Simulation summary

r2SCAN run on HgZn3Si4As8 (space group P2221) finished: calculated electronic band gap = 1.18 eV
r2SCAN run on cubic PdSn2 (space group Pm-3m, no. 221), neutral V_{Pd} defect finished: total magnetic moment change ΔM upon vacancy formation = 0.00 μB
r2SCAN+rVV10 run on trigonal MgGe2Te2 (space group P-3m1, no. 164), (01-12) surface finished: surface energy = 0.55 J/m²
r2SCAN run on monoclinic La6Nd2O10NF (space group P2/m, no. 10), spin polarisation off finished: average volume per atom = 16.5 A^3/atom